Calculated properties

With an independent-particle absorption spectrum (r2SCAN+rVV10, shifted to HSE06's gap), we obtain for CuNaCO3 (P21/m) a double refraction for 589 nm light of 0.358, a n(589 nm) of 1.93 and a theoretical optical absorption edge minus bandgap of 0.48 eV.
With an independent-particle absorption spectrum (r2SCAN, shifted to HSE06's gap), we obtain for HgSrS2 (R-3m) a double refraction for 589 nm light of 0.584, a n(589 nm) of 2.09 and a theoretical optical absorption edge minus bandgap of 0.64 eV.
Calculations on Li2BaGeSe4 (I-42m) with an independent-particle absorption spectrum (r2SCAN+rVV10, shifted to HSE06's gap) yield a double refraction for 589 nm light of 0.035, a n(589 nm) of 2.45 and a theoretical optical absorption edge minus bandgap of 1.11 eV.
Calculations on Hg3Ge3Si5O17 (P1) with an independent-particle absorption spectrum (r2SCAN, shifted to HSE06's gap) yield a double refraction for 589 nm light of 0.589, a n(589 nm) of 2.01 and a theoretical optical absorption edge minus bandgap of 0.65 eV.
Calculations on RhSbTe (P213) (gap: own, wavelength: 589, thickness: 500) with r2SCAN yield a double refraction for 589 nm light of 0.000.
Calculations on InTe (P63/mmc) with an independent-particle absorption spectrum (r2SCAN+rVV10, shifted to HSE06's gap) yield a double refraction for 589 nm light of 0.178, a n(589 nm) of 3.57 and a theoretical optical absorption edge minus bandgap of 0.28 eV.
Calculations on Zn2NBr (Pna21) with an independent-particle absorption spectrum (r2SCAN, shifted to HSE06's gap) yield a double refraction for 589 nm light of 0.049, a n(589 nm) of 2.20 and a theoretical optical absorption edge minus bandgap of 0.13 eV.
Calculations on Hg2Sb4O5Br4 (C2/c) with an independent-particle absorption spectrum (r2SCAN, shifted to HSE06's gap) yield a double refraction for 589 nm light of 0.371, a n(589 nm) of 2.31 and a theoretical optical absorption edge minus bandgap of 0.27 eV.
Calculations on SnSr3Te4 (Fmm2) with an independent-particle absorption spectrum (r2SCAN+rVV10, shifted to HSE06's gap) yield a double refraction for 589 nm light of 0.740, a n(589 nm) of 3.45 and a theoretical optical absorption edge minus bandgap of 0.04 eV.
Calculations on In2ScLiBr6 (Fm-3m) with an independent-particle absorption spectrum (r2SCAN+rVV10, shifted to HSE06's gap) yield a double refraction for 589 nm light of 0.000, a n(589 nm) of 2.21 and a theoretical optical absorption edge minus bandgap of 0.21 eV.
Calculations on RbScS2 (R-3m) with an independent-particle absorption spectrum (r2SCAN, shifted to HSE06's gap) yield a double refraction for 589 nm light of 0.161, a n(589 nm) of 2.36 and a theoretical optical absorption edge minus bandgap of 0.89 eV.
With an independent-particle absorption spectrum (r2SCAN, shifted to HSE06's gap), we obtain for Hg6PF9Te4 (R-3) a double refraction for 589 nm light of 0.014, a n(589 nm) of 2.17 and a theoretical optical absorption edge minus bandgap of 0.18 eV.
Calculations on SnHg3F6 (P21/c) with an independent-particle absorption spectrum (r2SCAN, shifted to HSE06's gap) yield a double refraction for 589 nm light of 0.763, a n(589 nm) of 2.06 and a theoretical optical absorption edge minus bandgap of 0.10 eV.
Calculations on AcTeBr (P21/c) with an independent-particle absorption spectrum (r2SCAN, shifted to HSE06's gap) yield a double refraction for 589 nm light of 0.240, a n(589 nm) of 2.42 and a theoretical optical absorption edge minus bandgap of 0.05 eV.
With an independent-particle absorption spectrum (r2SCAN, shifted to HSE06's gap), we obtain for In2K2SiS4 (P21) a double refraction for 589 nm light of 0.288, a n(589 nm) of 2.58 and a theoretical optical absorption edge minus bandgap of 0.07 eV.
With an independent-particle absorption spectrum (r2SCAN, shifted to HSE06's gap), we obtain for Ba2P2Se6 (P21/c) a double refraction for 589 nm light of 0.137, a n(589 nm) of 2.52 and a theoretical optical absorption edge minus bandgap of 0.19 eV.
Calculations on InKBr2 (R-3m) with an independent-particle absorption spectrum (r2SCAN+rVV10, shifted to HSE06's gap) yield a double refraction for 589 nm light of 0.016, a n(589 nm) of 2.03 and a theoretical optical absorption edge minus bandgap of 0.08 eV.
With an independent-particle absorption spectrum (r2SCAN, shifted to HSE06's gap), we obtain for CdYCsSe3 (Cmcm) a double refraction for 589 nm light of 0.166, a n(589 nm) of 2.42 and a theoretical optical absorption edge minus bandgap of 0.10 eV.
Calculations on RaTeI (P21/c) with an independent-particle absorption spectrum (r2SCAN+rVV10, shifted to HSE06's gap) yield a double refraction for 589 nm light of 1.882, a n(589 nm) of 3.47 and a theoretical optical absorption edge minus bandgap of 0.42 eV.
Calculations on Ti2Ga5CuO12 (Pbam) with an independent-particle absorption spectrum (r2SCAN, shifted to HSE06's gap) yield a double refraction for 589 nm light of 0.138, a n(589 nm) of 2.14 and a theoretical optical absorption edge minus bandgap of 0.78 eV.
Calculations on BCN (Imm2) with an independent-particle absorption spectrum (r2SCAN+rVV10, shifted to HSE06's gap) yield a double refraction for 589 nm light of 1.542 and a theoretical optical absorption edge minus bandgap of 0.00 eV.
With an independent-particle absorption spectrum (r2SCAN+rVV10, shifted to HSE06's gap), we obtain for α-P4S4 a double refraction for 589 nm light of 0.072, a n(589 nm) of 2.62 and a theoretical optical absorption edge minus bandgap of 0.17 eV.
Calculations on SnTi2SrO6 (R3m) with an independent-particle absorption spectrum (r2SCAN, shifted to HSE06's gap) yield a double refraction for 589 nm light of 0.173, a n(589 nm) of 2.51 and a theoretical optical absorption edge minus bandgap of 0.31 eV.
With an independent-particle absorption spectrum (r2SCAN, shifted to HSE06's gap), we obtain for YLiS2 (R-3m) a double refraction for 589 nm light of 0.102, a n(589 nm) of 2.41 and a theoretical optical absorption edge minus bandgap of 1.11 eV.
With an independent-particle absorption spectrum (r2SCAN, shifted to HSE06's gap), we obtain for Ca4AsCl5 (Cmmm) a double refraction for 589 nm light of 0.030, a n(589 nm) of 1.98 and a theoretical optical absorption edge minus bandgap of 0.20 eV.
Calculations on Hg3Sb2OF6 (C2) with an independent-particle absorption spectrum (r2SCAN, shifted to HSE06's gap) yield a double refraction for 589 nm light of 0.715, a n(589 nm) of 2.06 and a theoretical optical absorption edge minus bandgap of 0.04 eV.
Calculations on CaCdPCl (P-3m1) with an independent-particle absorption spectrum (r2SCAN+rVV10, shifted to HSE06's gap) yield a double refraction for 589 nm light of 0.147, a n(589 nm) of 2.70 and a theoretical optical absorption edge minus bandgap of 0.23 eV.
Calculations on Ga2InSe3 (C2/m) with an independent-particle absorption spectrum (r2SCAN+rVV10, shifted to HSE06's gap) yield a double refraction for 589 nm light of 0.027, a n(589 nm) of 2.94 and a theoretical optical absorption edge minus bandgap of 0.19 eV.
Calculations on PdRb2Br4 (P4/mmm) with an independent-particle absorption spectrum (r2SCAN+rVV10, shifted to HSE06's gap) yield a double refraction for 589 nm light of 0.297, a n(589 nm) of 1.86 and a theoretical optical absorption edge minus bandgap of 0.92 eV.
With an independent-particle absorption spectrum (r2SCAN+rVV10, shifted to HSE06's gap), we obtain for BaInGeH (P3m1) a double refraction for 589 nm light of 0.822, a n(589 nm) of 4.43 and a theoretical optical absorption edge minus bandgap of 0.03 eV.
With an independent-particle absorption spectrum (r2SCAN, shifted to HSE06's gap), we obtain for Tc2CdO7S (P3m1) a double refraction for 589 nm light of 0.405, a n(589 nm) of 2.21 and a theoretical optical absorption edge minus bandgap of 0.06 eV.
Calculations on SnMoO3F2 (P1) with an independent-particle absorption spectrum (r2SCAN, shifted to HSE06's gap) yield a double refraction for 589 nm light of 0.285, a n(589 nm) of 2.17 and a theoretical optical absorption edge minus bandgap of 0.17 eV.